Formula & Space group & Method & Remark & Energy of mixing from SrTiO3 and SrSnO3 in the Pm-3m structure [meV/atom] \\
\hline
Sr2TiSnO6 & Fm-3m & DFT (PBEsol) & doubtful: the cell and its end members may not have kept one structure & -2.789 \\